[r2SCAN] Sc2Co3Pd (P63/mmc): N_3d(EF) of Sc in states/(eV·Sc atom) = 0.34, N_3d(EF) of Co in states/(eV·Co atom) = 0.39, N_4d(EF) of Pd in states/(eV·Pd atom) = 0.18
[r2SCAN] cerium palladium silicide Ce3Pd4Si4 (Immm, orthorhombic): N_5d(EF) of Ce in states/(eV·Ce atom) = 0.80, N_4f(EF) of Ce in states/(eV·Ce atom) = 1.26, N_4d(EF) of Pd in states/(eV·Pd atom) = 0.27, N_3p(EF) of Si in states/(eV·Si atom) = 0.50
[r2SCAN] dhcp La (P6_3/mmc, hexagonal): N_5d(EF) of La in states/(eV·La atom) = 1.30, N_4f(EF) of La in states/(eV·La atom) = 0.15
[r2SCAN] Zr4NbZn3 intermetallic (P4/mmm, tetragonal): N_4d(EF) of Zr in states/(eV·Zr atom) = 0.86, N_4d(EF) of Nb in states/(eV·Nb atom) = 1.36, N_3d(EF) of Zn in states/(eV·Zn atom) = 0.013
[r2SCAN] BaPd2In2 intermetallic (C2/m, monoclinic): N_5d(EF) of Ba in states/(eV·Ba atom) = 0.45, N_4d(EF) of Pd in states/(eV·Pd atom) = 0.22, N_5s(EF) of In in states/(eV·In atom) = 0.074, N_5p(EF) of In in states/(eV·In atom) = 0.60
[r2SCAN] calcium ruthenium iridium phosphide CaRuIrP2 (P3_221, trigonal): N_3d(EF) of Ca in states/(eV·Ca atom) = 0.23, N_4d(EF) of Ru in states/(eV·Ru atom) = 0.45, N_5d(EF) of Ir in states/(eV·Ir atom) = 0.32, N_3p(EF) of P in states/(eV·P atom) = 0.21
[r2SCAN] yttrium tantalum ruthenium boride Y2TaRu5B2 (P4/mbm, tetragonal): N_4d(EF) of Y in states/(eV·Y atom) = 0.30, N_5d(EF) of Ta in states/(eV·Ta atom) = 0.34, N_4d(EF) of Ru in states/(eV·Ru atom) = 0.71, N_2p(EF) of B in states/(eV·B atom) = 0.22
[r2SCAN] barium lanthanum platinum oxide Ba4LaPt3O12 (C2/m, monoclinic): N_5d(EF) of Ba in states/(eV·Ba atom) = 0.061, N_5d(EF) of La in states/(eV·La atom) = 0.031, N_4f(EF) of La in states/(eV·La atom) = 0.038, N_5d(EF) of Pt in states/(eV·Pt atom) = 1.08, N_2p(EF) of O in states/(eV·O atom) = 0.38
[r2SCAN] SrMnGe2 (P21/m): N_4d(EF) of Sr in states/(eV·Sr atom) = 0.24, N_3d(EF) of Mn in states/(eV·Mn atom) = 0.37, N_4s(EF) of Ge in states/(eV·Ge atom) = 0.032, N_4p(EF) of Ge in states/(eV·Ge atom) = 0.28
[r2SCAN] Sc3Pd4Zn4 intermetallic (Immm, orthorhombic): N_3d(EF) of Sc in states/(eV·Sc atom) = 0.94, N_4d(EF) of Pd in states/(eV·Pd atom) = 0.12, N_3d(EF) of Zn in states/(eV·Zn atom) = 0.008
[r2SCAN] Co4Ni8Cu (C2/m): N_3d(EF) of Co in states/(eV·Co atom) = 0.99, N_3d(EF) of Ni in states/(eV·Ni atom) = 0.79, N_3d(EF) of Cu in states/(eV·Cu atom) = 0.16
[r2SCAN] Ti12Nb6Ir intermetallic (R-3, rhombohedral): N_3d(EF) of Ti in states/(eV·Ti atom) = 0.76, N_4d(EF) of Nb in states/(eV·Nb atom) = 0.55, N_5d(EF) of Ir in states/(eV·Ir atom) = 0.25
[r2SCAN] La2RuIn8 (P4/mmm): N_5d(EF) of La in states/(eV·La atom) = 0.45, N_4f(EF) of La in states/(eV·La atom) = 0.11, N_4d(EF) of Ru in states/(eV·Ru atom) = 0.69, N_5s(EF) of In in states/(eV·In atom) = 0.057, N_5p(EF) of In in states/(eV·In atom) = 0.23
[r2SCAN] SrMgGa2Al2 intermetallic (P-3m1, trigonal): N_4d(EF) of Sr in states/(eV·Sr atom) = 0.57, N_4s(EF) of Ga in states/(eV·Ga atom) = 0.067, N_4p(EF) of Ga in states/(eV·Ga atom) = 0.50, N_3p(EF) of Al in states/(eV·Al atom) = 0.27
[r²SCAN+rVV10] barium copper magnesium telluride BaCuMgTe3 (Cmcm, orthorhombic): N_5d(EF) of Ba in states/(eV·Ba atom) = 0.12, N_3d(EF) of Cu in states/(eV·Cu atom) = 0.50, N_5s(EF) of Te in states/(eV·Te atom) = 0.005, N_5p(EF) of Te in states/(eV·Te atom) = 0.76
[r2SCAN] MgAl2 (Fd-3m): N_3p(EF) of Al in states/(eV·Al atom) = 0.28
[r2SCAN] CaY (P-3m1): N_3d(EF) of Ca in states/(eV·Ca atom) = 0.51, N_4d(EF) of Y in states/(eV·Y atom) = 0.81
[r2SCAN] Sc3Pt2Ga (P4/mmm): N_3d(EF) of Sc in states/(eV·Sc atom) = 0.50, N_5d(EF) of Pt in states/(eV·Pt atom) = 0.23, N_4s(EF) of Ga in states/(eV·Ga atom) = 0.042, N_4p(EF) of Ga in states/(eV·Ga atom) = 0.25
[r2SCAN] Mg5Ag5Zn2 intermetallic (R-3m, rhombohedral): N_4d(EF) of Ag in states/(eV·Ag atom) = 0.028, N_3d(EF) of Zn in states/(eV·Zn atom) = 0.004
[r2SCAN] manganese iridium sulfide MnIrS3 (R-3, rhombohedral): N_3d(EF) of Mn in states/(eV·Mn atom) = 0.31, N_5d(EF) of Ir in states/(eV·Ir atom) = 0.34, N_3p(EF) of S in states/(eV·S atom) = 0.26
[r2SCAN] lanthanum chromium carbide LaCr2C2 (I4/mmm, tetragonal): N_5d(EF) of La in states/(eV·La atom) = 0.34, N_4f(EF) of La in states/(eV·La atom) = 0.082, N_3d(EF) of Cr in states/(eV·Cr atom) = 0.66, N_2p(EF) of C in states/(eV·C atom) = 0.12
[r2SCAN] WRu5Ga4 intermetallic (P4/mmm, tetragonal): N_5d(EF) of W in states/(eV·W atom) = 1.29, N_4d(EF) of Ru in states/(eV·Ru atom) = 1.13, N_4s(EF) of Ga in states/(eV·Ga atom) = 0.011, N_4p(EF) of Ga in states/(eV·Ga atom) = 0.11
[r2SCAN] Zr2NbRu intermetallic (P4/mmm, tetragonal): N_4d(EF) of Zr in states/(eV·Zr atom) = 0.72, N_4d(EF) of Nb in states/(eV·Nb atom) = 1.22, N_4d(EF) of Ru in states/(eV·Ru atom) = 0.38
[r2SCAN] Rh5Be7 intermetallic (Immm, orthorhombic): N_4d(EF) of Rh in states/(eV·Rh atom) = 0.32